Simulation summary

| compound | symmetry | functional | result |
|---|---|---|---|
| KCdP | P-6m2 | PET-OMAD-S (machine-learned potential) | volume 27.6 Å³ per atom |
| InYSn2 | P4/mmm | PET-MAD-S 1.6 (machine-learned potential) | elastic constant C44 23.62 GPa; Poisson's ratio (Hill average) 0.364; longitudinal speed of sound in a polycrystal 3.201 km/s; transverse speed of sound in a polycrystal 1.481 km/s; elastic Debye temperature 168.8 K |